{"compound": "Ba3GeO5", "space_group": "P4/mmm", "method": "r²SCAN", "mean atomic volume [Å³ per atom]": 16.3}
{"compound": "IrOs2O6", "space_group": "Pbcn", "method": "r²SCAN", "mean atomic volume [Å³ per atom]": 10.6}
{"compound": "Sr21Zn41Si3P40", "space_group": "P3", "method": "LAK", "mean atomic volume [Å³ per atom]": 21.2}
{"compound": "GeSi3C4", "space_group": "P63mc", "method": "r²SCAN", "mean atomic volume [Å³ per atom]": 10.7}
{"compound": "Ni4Al3Si", "space_group": "R3", "method": "r²SCAN", "mean atomic volume [Å³ per atom]": 11.8}
{"compound": "Na4IrPt6Ga6", "space_group": "Im-3m", "method": "r²SCAN", "mean atomic volume [Å³ per atom]": 16.6}
{"compound": "Pt4Br7F9", "space_group": "P2", "method": "rev-vdW-DF2", "mean atomic volume [Å³ per atom]": 18.2}
{"compound": "MoBe12", "space_group": "I4/mmm", "method": "r²SCAN", "mean atomic volume [Å³ per atom]": 8.4}
{"compound": "Pd3Al4Ge", "space_group": "R3m", "method": "r²SCAN", "mean atomic volume [Å³ per atom]": 16.5}
{"compound": "PtGaSe", "space_group": "P213", "method": "r²SCAN+rVV10", "mean atomic volume [Å³ per atom]": 18.7}
{"compound": "ScIn2(BO3)3", "space_group": "C2/c", "method": "r²SCAN", "mean atomic volume [Å³ per atom]": 10.3}
{"compound": "La3Dy3Cu2Si2S14", "space_group": "P3", "method": "r²SCAN+rVV10", "mean atomic volume [Å³ per atom]": 21.0}